formula & system & theory & remark & result \\
\hline
gas-phase reaction In(OiPr)3 + H2S → In(OiPr)2(SH) + iPrOH & - & transition-state theory on r2SCAN-D4//PBE0-D3(BJ) & not checked against measurements; the saddle lies below the separated products; the reactants first form a complex; the barrier from the reactants' complex may be much higher; at the collision or kT/h limit & log10 k$_{eff}$ (s⁻¹) per molecule at 100 Pa co-reactant pressure and 200 °C 6.8 \\
gas-phase reaction SiMe3(NMe2) + HF → SiMe3F + HNMe2 & - & transition-state theory on r2SCAN-D4//PBE0-D3(BJ) & not checked against measurements; the barrier from the reactants' complex may be much higher & log10 k$_{eff}$ (s⁻¹) per molecule at 100 Pa co-reactant pressure and 200 °C 1.7; log10 k$_{eff}$ (s⁻¹) per molecule at 100 Pa co-reactant pressure and 300 °C 1.8; log10 k$_{eff}$ (s⁻¹) per molecule at 100 Pa co-reactant pressure and 400 °C 1.8 \\
gas-phase reaction SiH3(NMe2) + NH3 → SiH3(NH2) + HNMe2 & - & transition-state theory on ωB97M-V//PBE0-D3(BJ) & not checked against measurements; the barrier from the reactants' complex may be much higher & log10 k$_{eff}$ (s⁻¹) per molecule at 100 Pa co-reactant pressure and 200 °C -10.3; log10 k$_{eff}$ (s⁻¹) per molecule at 100 Pa co-reactant pressure and 300 °C -8.2; log10 k$_{eff}$ (s⁻¹) per molecule at 100 Pa co-reactant pressure and 400 °C -6.7 \\
gas-phase reaction WCp2H2 + HF → WCpH2F + CpH & - & transition-state theory on CCSD(T)//PBE0-D3(BJ) & not checked against measurements; the barrier from the reactants' complex may be much higher & log10 k$_{eff}$ (s⁻¹) per molecule at 100 Pa co-reactant pressure and 200 °C -14.8; log10 k$_{eff}$ (s⁻¹) per molecule at 100 Pa co-reactant pressure and 300 °C -11.7; log10 k$_{eff}$ (s⁻¹) per molecule at 100 Pa co-reactant pressure and 400 °C -9.5 \\
gas-phase reaction InCp + HF → InF + CpH & - & transition-state theory on ωB97M-V//PBE0-D3(BJ) & not checked against measurements; the barrier from the reactants' complex may be much higher & log10 k$_{eff}$ (s⁻¹) per molecule at 100 Pa co-reactant pressure and 200 °C 0.7; log10 k$_{eff}$ (s⁻¹) per molecule at 100 Pa co-reactant pressure and 300 °C 1.2; log10 k$_{eff}$ (s⁻¹) per molecule at 100 Pa co-reactant pressure and 400 °C 1.5 \\
the gas-phase reaction CoF2 + SiH4 → CoHF + SiH3F & - & transition-state theory on ωB97M(2)//PBE0-D3(BJ) & not checked against measurements; oxidative addition wasn't searched & log10 k$_{eff}$ (s⁻¹) per molecule at 100 Pa co-reactant pressure and 200 °C 1.2; log10 k$_{eff}$ (s⁻¹) per molecule at 100 Pa co-reactant pressure and 300 °C 1.7; log10 k$_{eff}$ (s⁻¹) per molecule at 100 Pa co-reactant pressure and 400 °C 2.0 \\
gas-phase reaction Ir(acac)(cod) + H2 → IrH(cod) + Hacac & acac: acetylacetonato, cod: 1,5-cyclooctadiene & transition-state theory on r2SCAN-D4//ωB97M-V & not checked against measurements; the saddle lies below the separated products; oxidative addition wasn't searched & log10 k$_{eff}$ (s⁻¹) per molecule at 100 Pa co-reactant pressure and 200 °C -9.8; log10 k$_{eff}$ (s⁻¹) per molecule at 100 Pa co-reactant pressure and 300 °C -6.1; log10 k$_{eff}$ (s⁻¹) per molecule at 100 Pa co-reactant pressure and 400 °C -3.5 \\
gas-phase reaction Ga(NEtMe)3 + HF → GaF(NEtMe)2 + HNEtMe & - & transition-state theory on r2SCAN-D4//PBE0-D3(BJ) & not checked against measurements; the reactants first form a complex; the barrier from the reactants' complex may be much higher & log10 k$_{eff}$ (s⁻¹) per molecule at 100 Pa co-reactant pressure and 400 °C 6.5 \\
the gas-phase reaction Pt(Me-amd)2 + H2O → Pt(OH)(Me-amd) + HMe-amd & Me-amd: N,N'-dimethylacetamidinato & transition-state theory on PBE0-D3(BJ) & not checked against measurements; the saddle lies below the separated products; the barrier from the reactants' complex may be much higher & log10 k$_{eff}$ (s⁻¹) per molecule at 100 Pa co-reactant pressure and 200 °C -7.4; log10 k$_{eff}$ (s⁻¹) per molecule at 100 Pa co-reactant pressure and 300 °C -4.5; log10 k$_{eff}$ (s⁻¹) per molecule at 100 Pa co-reactant pressure and 400 °C -3.2 \\
gas-phase reaction SiMe3(OEt) + HF → SiMe2F(OEt) + CH4 & - & transition-state theory on r2SCAN-D4//PBE0-D3(BJ) & not checked against measurements; the barrier from the reactants' complex may be much higher & log10 k$_{eff}$ (s⁻¹) per molecule at 100 Pa co-reactant pressure and 200 °C -10.0; log10 k$_{eff}$ (s⁻¹) per molecule at 100 Pa co-reactant pressure and 300 °C -7.8; log10 k$_{eff}$ (s⁻¹) per molecule at 100 Pa co-reactant pressure and 400 °C -6.3 \\
the gas-phase reaction NbCl5 + NH3 → NbCl4(NH2) + HCl & - & transition-state theory on CCSD(T)//PBE0-D3(BJ) & not checked against measurements; the barrier from the reactants' complex may be much higher & log10 k$_{eff}$ (s⁻¹) per molecule at 100 Pa co-reactant pressure and 200 °C -0.7; log10 k$_{eff}$ (s⁻¹) per molecule at 100 Pa co-reactant pressure and 300 °C 0.0; log10 k$_{eff}$ (s⁻¹) per molecule at 100 Pa co-reactant pressure and 400 °C 0.4 \\
gas-phase reaction TaH5 + HF → TaH4F + H2 & - & transition-state theory on CCSD(T)//PBE0-D3(BJ) & not checked against measurements; the reactants first form a complex; the barrier from the reactants' complex may be much higher & log10 k$_{eff}$ (s⁻¹) per molecule at 100 Pa co-reactant pressure and 200 °C 6.9; log10 k$_{eff}$ (s⁻¹) per molecule at 100 Pa co-reactant pressure and 300 °C 6.3; log10 k$_{eff}$ (s⁻¹) per molecule at 100 Pa co-reactant pressure and 400 °C 5.8 \\
gas-phase reaction Ru(EtCp)Et(CO)2 + H2 → Ru(EtCp)H(CO)2 + C2H6 & - & transition-state theory on r2SCAN-D4//PBE0-D3(BJ) & not checked against measurements; oxidative addition wasn't searched & log10 k$_{eff}$ (s⁻¹) per molecule at 100 Pa co-reactant pressure and 200 °C -15.1; log10 k$_{eff}$ (s⁻¹) per molecule at 100 Pa co-reactant pressure and 300 °C -11.7; log10 k$_{eff}$ (s⁻¹) per molecule at 100 Pa co-reactant pressure and 400 °C -9.4 \\
gas-phase reaction SnMe(NMe2)3 + HF → SnMeF(NMe2)2 + HNMe2 & - & transition-state theory on CCSD(T)//PBE0-D3(BJ) & not checked against measurements; the reactants first form a complex; the barrier from the reactants' complex may be much higher & log10 k$_{eff}$ (s⁻¹) per molecule at 100 Pa co-reactant pressure and 400 °C 6.4 \\
gas-phase reaction Si(nPr)Cl3 + HF → SiFCl3 + C3H8 & - & transition-state theory on PBE0-D3(BJ) & not checked against measurements; the barrier from the reactants' complex may be much higher & log10 k$_{eff}$ (s⁻¹) per molecule at 100 Pa co-reactant pressure and 200 °C -15.6; log10 k$_{eff}$ (s⁻¹) per molecule at 100 Pa co-reactant pressure and 300 °C -12.5; log10 k$_{eff}$ (s⁻¹) per molecule at 100 Pa co-reactant pressure and 400 °C -10.3 \\
the gas-phase reaction WO2I2 + H2 → WO2HI + HI & - & transition-state theory on PBE0-D3(BJ) & not checked against measurements & log10 k$_{eff}$ (s⁻¹) per molecule at 100 Pa co-reactant pressure and 200 °C -10.8; log10 k$_{eff}$ (s⁻¹) per molecule at 100 Pa co-reactant pressure and 300 °C -8.2; log10 k$_{eff}$ (s⁻¹) per molecule at 100 Pa co-reactant pressure and 400 °C -6.4 \\
the gas-phase reaction Cu(hfac)2 + H2 → CuH(hfac) + Hhfac & hfac: hexafluoroacetylacetonato & transition-state theory on ωB97M-V//PBE0-D3(BJ) & not checked against measurements; the saddle lies below the separated products; oxidative addition wasn't searched & log10 k$_{eff}$ (s⁻¹) per molecule at 100 Pa co-reactant pressure and 200 °C -9.7; log10 k$_{eff}$ (s⁻¹) per molecule at 100 Pa co-reactant pressure and 300 °C -7.1; log10 k$_{eff}$ (s⁻¹) per molecule at 100 Pa co-reactant pressure and 400 °C -5.4 \\
gas-phase reaction Rh(acac)(C2H4)2 + H2 → RhH(C2H4)2 + Hacac & acac: acetylacetonato & transition-state theory on ωB97M-V//PBE0-D3(BJ) & not checked against measurements; the saddle lies below the separated products; oxidative addition wasn't searched & log10 k$_{eff}$ (s⁻¹) per molecule at 100 Pa co-reactant pressure and 200 °C -8.5; log10 k$_{eff}$ (s⁻¹) per molecule at 100 Pa co-reactant pressure and 300 °C -6.2; log10 k$_{eff}$ (s⁻¹) per molecule at 100 Pa co-reactant pressure and 400 °C -4.6 \\
gas-phase reaction WOBr4 + H2 → W(O)HBr3 + HBr & - & transition-state theory on CCSD(T)//PBE0-D3(BJ) & not checked against measurements & log10 k$_{eff}$ (s⁻¹) per molecule at 100 Pa co-reactant pressure and 200 °C -8.1; log10 k$_{eff}$ (s⁻¹) per molecule at 100 Pa co-reactant pressure and 300 °C -6.0; log10 k$_{eff}$ (s⁻¹) per molecule at 100 Pa co-reactant pressure and 400 °C -4.5 \\
gas-phase reaction Y(OiPr)3 + NH3 → Y(NH2)(OiPr)2 + iPrOH & - & transition-state theory on ωB97M-V//PBE0-D3(BJ) & not checked against measurements; the saddle lies below the separated products; the reactants first form a complex; the barrier from the reactants' complex may be much higher & log10 k$_{eff}$ (s⁻¹) per molecule at 100 Pa co-reactant pressure and 200 °C -0.8; log10 k$_{eff}$ (s⁻¹) per molecule at 100 Pa co-reactant pressure and 300 °C 0.8; log10 k$_{eff}$ (s⁻¹) per molecule at 100 Pa co-reactant pressure and 400 °C 1.9 \\
gas-phase reaction CoCl2(tmeda) + SiH4 → CoHCl(tmeda) + SiH3Cl & tmeda: tetramethylethylenediamine & transition-state theory on ωB97M-V//PBE0-D3(BJ) & not checked against measurements; oxidative addition wasn't searched & log10 k$_{eff}$ (s⁻¹) per molecule at 100 Pa co-reactant pressure and 200 °C -10.3; log10 k$_{eff}$ (s⁻¹) per molecule at 100 Pa co-reactant pressure and 300 °C -8.1; log10 k$_{eff}$ (s⁻¹) per molecule at 100 Pa co-reactant pressure and 400 °C -6.6 \\
gas-phase reaction GeCl4 + NH3 → GeCl3(NH2) + HCl & - & transition-state theory on r2SCAN-D4//PBE0-D3(BJ) & not checked against measurements; the barrier from the reactants' complex may be much higher & log10 k$_{eff}$ (s⁻¹) per molecule at 100 Pa co-reactant pressure and 200 °C -3.8; log10 k$_{eff}$ (s⁻¹) per molecule at 100 Pa co-reactant pressure and 300 °C -2.7; log10 k$_{eff}$ (s⁻¹) per molecule at 100 Pa co-reactant pressure and 400 °C -1.9 \\
gas-phase reaction SiH3(NsBu2) + NH3 → SiH3(NH2) + HNsBu2 & - & transition-state theory on PBE0-D3(BJ) & not checked against measurements; the barrier from the reactants' complex may be much higher & log10 k$_{eff}$ (s⁻¹) per molecule at 100 Pa co-reactant pressure and 200 °C -10.6; log10 k$_{eff}$ (s⁻¹) per molecule at 100 Pa co-reactant pressure and 300 °C -8.5; log10 k$_{eff}$ (s⁻¹) per molecule at 100 Pa co-reactant pressure and 400 °C -7.0 \\
gas-phase reaction WF4 + NH3 → WF3(NH2) + HF & - & transition-state theory on PBE0-D3(BJ) & not checked against measurements; the barrier from the reactants' complex may be much higher & log10 k$_{eff}$ (s⁻¹) per molecule at 100 Pa co-reactant pressure and 200 °C -2.3; log10 k$_{eff}$ (s⁻¹) per molecule at 100 Pa co-reactant pressure and 300 °C -1.4; log10 k$_{eff}$ (s⁻¹) per molecule at 100 Pa co-reactant pressure and 400 °C -0.7 \\
the gas-phase reaction Nb(OtBu)5 + H2O → Nb(OH)(OtBu)4 + tBuOH & - & transition-state theory on ωB97M(2)//PBE0-D3(BJ) & not checked against measurements; the saddle lies below the separated products; the reactants first form a complex; the barrier from the reactants' complex may be much higher & log10 k$_{eff}$ (s⁻¹) per molecule at 100 Pa co-reactant pressure and 200 °C 3.1; log10 k$_{eff}$ (s⁻¹) per molecule at 100 Pa co-reactant pressure and 300 °C 2.8; log10 k$_{eff}$ (s⁻¹) per molecule at 100 Pa co-reactant pressure and 400 °C 2.6 \\